Calculated properties

Calculations on the dissociation of adsorbed RhCl(PF3)2 into adsorbed Rh(PF3)2 and Cl on Cl-precovered Rh(211) (5.6 Cl atoms per nm²) (A = 1.78 nm²) with harmonic transition-state theory on rev-vdW-DF2 (remark: this method missed its lab check on clean surfaces' barriers; a bond is so stretched that an adsorbate may be little more than its pieces; an adsorbed state may be short-lived; it may split as it lands; the saddle has no imaginary mode on a rigid slab; may be too fast, as any rise to the separated fragments isn't counted) yield a log10 of the forward rate constant in s⁻¹ at 200 °C of 9.3, a log10 of the forward rate constant in s⁻¹ at 300 °C of 9.8 and a log10 of the forward rate constant in s⁻¹ at 400 °C of 10.2. Calculations on the reaction Ir(C2H4)2(acac)* → Ir(CH3C(O)CC(CH3)O)(C2H4)2* + H* on Ir(111) precovered with 7.4 O per nm² (1.61 nm² cell, acac: acetylacetonate) with harmonic transition-state theory on optB88-vdW//rev-vdW-DF2 (remark: the same calculation in rev-vdW-DF2 missed its lab check on clean surfaces' barriers; may be too fast, as any rise to the separated fragments isn't counted) yield a log10 of the forward rate constant in s⁻¹ at 200 °C of 0.1, a log10 of the forward rate constant in s⁻¹ at 300 °C of 2.6, a log10 of the forward rate constant in s⁻¹ at 400 °C of 4.3 and a log10 of the reactive sticking probability at 300 °C, assuming no blocking by the layer of -4.6. With harmonic transition-state theory on rev-vdW-DF2, we obtain for the reaction Mo(CH2CHCH2)Cp(CO)2* → Mo(cyclo[CCHCHCHCH])(CH2CHCH2)(CO)2* + H* on Mo(110) precovered with 11.4 O per nm² (A = 1.75 nm²) (remark: this method missed its lab check on clean surfaces' barriers; the layer rearranges into a higher form than its reference, and a lower one may exist; the layer has a lower arrangement that the search missed; may be too fast, as any rise to the separated fragments isn't counted) a log10 of the forward rate constant in s⁻¹ at 200 °C of -6.1, a log10 of the forward rate constant in s⁻¹ at 300 °C of -2.8 and a log10 of the forward rate constant in s⁻¹ at 400 °C of -0.5. Calculations on the reaction Al(CH3CH(CH2)CH3)(dmap)* → Al(dmap)* + CH3CH(CH2)CH3* on Al/Cu-terminated θ-CuAl2(101) (dmap: 1-dimethylamino-2-propoxide) with harmonic transition-state theory on optB88-vdW//rev-vdW-DF2 (remark: the same calculation in rev-vdW-DF2 missed its lab check on barriers) yield a log10 of the forward rate constant in s⁻¹ at 200 °C of 2.6, a log10 of the forward rate constant in s⁻¹ at 300 °C of 4.4, a log10 of the forward rate constant in s⁻¹ at 400 °C of 5.6 and a log10 of the site-normalized backward rate constant in s⁻¹ at unit coverages, 300 °C of 5.8. With harmonic transition-state theory on optB88-vdW//rev-vdW-DF2, we obtain for the CH3CH2I* → CH3CHI* + H* step on an Ru(0001) slab with 3.1 Me-amd per nm² already adsorbed (1.59 nm² cell, Me-amd: N,N'-dimethylacetamidinate) (remark: the same calculation in rev-vdW-DF2 missed its lab check on clean surfaces' barriers; the barrier may be too high, as the path starts above the reactants' lowest state; further bonds break past the saddle) a log10 of the forward rate constant in s⁻¹ at 200 °C of -5.8, a log10 of the forward rate constant in s⁻¹ at 300 °C of -2.7, a log10 of the forward rate constant in s⁻¹ at 400 °C of -0.4, a log10 of the site-normalized backward rate constant in s⁻¹ at unit coverages, 300 °C of 9.9 and a log10 of the reactive sticking probability at 300 °C, assuming no blocking by the layer of -13.4.